Cs3CdBr5 in I4/mcm, Al substituting for Cd, 1 in 4
functional: PBEsol+D3(BJ)
net spin moment of the cell: 0.956 μB
largest spin moment on one atom: 0.245 μB

MgCd4Hg3S8 in P3m1, neutral V_Cd (site 2 of 4), 48-atom cell
functional: GAM
remark: doubtful: the moment doesn't fit the electron count, so bands are partly filled on this k-mesh
net spin moment of the cell: 1.557 μB
largest spin moment on one atom: 0.209 μB

TiMnO4 in I-4m2, Fe_Mn, 1 in 5
functional: mBEEF
net spin moment of the cell: 16 μB
largest spin moment on one atom: 3.292 μB

Mn2Ta2O7 in C2/m, P_Ta, 1 in 6
functional: DFT-PBEsol
remark: not the ground state
net spin moment of the cell: 30 μB
largest spin moment on one atom: 4.263 μB

beta-moly disilicide, Mn_Si, 1 in 18
functional: mBJ
remark: doubtful: the moment doesn't fit the electron count, so bands are partly filled on this k-mesh
net spin moment of the cell: 3.944 μB
largest spin moment on one atom: 3.108 μB

α-nickel(II) molybdate in C2/m, N_O (site 3 of 5), 6.25% N
functional: optB88-vdW
net spin moment of the cell: 7 μB
largest spin moment on one atom: 1.510 μB

SrCuF4 in I4/mcm, O_F, 1 in 16
functional: r2SCAN+D3(BJ)
net spin moment of the cell: 5 μB
largest spin moment on one atom: 1.000 μB

TlO3Cl in R3m, neutral Cl vacancy, 35-atom cell
functional: hybrid DFT (HSE06)
net spin moment of the cell: 1 μB

BaSi2 in Pnma, Mo substituting for Si (site 1 of 3), 1 in 16
functional: DFT-PBEsol
remark: doubtful
net spin moment of the cell: 1.982 μB

Na3NpO4 in Fmmm, F_O (site 2 of 3), 1 in 16
functional: PBEsol+SOC
remark: doubtful: the moment doesn't fit the electron count, so bands are partly filled on this k-mesh
net spin moment of the cell: 7.509 μB
largest spin moment on one atom: 2.083 μB
largest orbital moment on one atom, in size: 1.627 μB

CrAlF6 in R-3, Pb substituting for Al, 1 in 4
functional: DFT (r2SCAN)
net spin moment of the cell: 11 μB
largest spin moment on one atom: 2.550 μB

2H-barium nickel trioxide, vanadium-on-Ni substitution, 1 in 6
functional: LDA+U
net spin moment of the cell: 1 μB
largest spin moment on one atom: 0.529 μB

Pb5Ge3O11 in P3, Sb substituting for Pb (site 7 of 9), 1 in 15
functional: DFT-PBEsol
remark: doubtful
net spin moment of the cell: 0.500 μB
largest spin moment on one atom: 0.006 μB

SrVZnF6 in P312, neutral v_F, 27-atom cell
functional: DFT (r2SCAN)
net spin moment of the cell: 8 μB
largest spin moment on one atom: 2.161 μB

RbSbO2 in C2/c, neutral V_Sb, 32-atom cell
functional: BEEF-vdW
net spin moment of the cell: 1.001 μB
largest spin moment on one atom: 0.187 μB

Mo7Ni in Im-3m, Co_Ni, 1 in 4
functional: TM
remark: doubtful
net spin moment of the cell: 2.179 μB

CaAl2B2O7 in R32, Sn_Al, 1 in 8
functional: DFT (r2SCAN)
net spin moment of the cell: 1 μB
largest spin moment on one atom: 0.217 μB

Ba2V3O9 in P21, Cr_V (site 3 of 3), 1 in 6
functional: SOGGA
net spin moment of the cell: 3.001 μB
largest spin moment on one atom: 2.571 μB

Ga6AlSb7 in Cm, neutral V_Ga (site 6 of 6), 42-atom cell
functional: DFT (r2SCAN)
remark: doubtful
net spin moment of the cell: 1 μB

Ba3Sc2WO9 in P-3m1, neutral V_Sc, 30-atom cell
functional: DFT (r2SCAN)
net spin moment of the cell: 3 μB
largest spin moment on one atom: 0.747 μB

Ga3Al3N5P in Pm, neutral V_Ga (site 2 of 3), 24-atom cell
functional: r2SCAN+rVV10
net spin moment of the cell: 1 μB
largest spin moment on one atom: 0.518 μB

TiS2I2, Cl_S (site 1 of 2) in a sheet, 1 in 12
functional: vdW-DF-C09
net spin moment of the cell: 1 μB
largest spin moment on one atom: 0.344 μB

scheelite-type calcium molybdenum oxide in I41/a, K_Ca, 1 in 4
functional: DFT (LDA)
net spin moment of the cell: 0.919 μB
largest spin moment on one atom: 0.089 μB

antifluorite magnesium methanide, Pd_Mg, 1 in 32
functional: DFT-PBEsol
remark: doubtful: the moment doesn't fit the electron count, so bands are partly filled on this k-mesh
net spin moment of the cell: 1.052 μB
largest spin moment on one atom: 0.210 μB